Simulation summary

SevenNet-0 (machine-learned potential) gives WTa5 (P-3m1) a formation energy of -0.1 eV atom⁻¹.
HSE06 predicts that W5Ti3 (Cmmm) has a formation energy of 0.1 eV atom⁻¹.
WC gives ZnSrSi2N4 (I-4) a formation energy of -1.2 eV atom⁻¹.
optB88-vdW gives SnGe (Cm) (remark: doubtful: it includes the strain energy of another functional's geometry) a formation energy of 0.2 eV atom⁻¹.